{"compound": "YGaN2", "space_group": "Pmc21", "method": "HSE06", "magnetic moment [μB/atom]": 0.0}
{"compound": "Sc2WC2", "space_group": "C2/c", "method": "r2SCAN", "bulk modulus [GPa]": 158}
{"compound": "tetragonal tungsten bronze Ba3Nb5O15", "method": "r2SCAN", "bulk modulus [GPa]": 171}
{"compound": "Cu15AgGa4", "space_group": "P4/mmm", "method": "r2SCAN", "magnetic moment [μB/atom]": 0.0}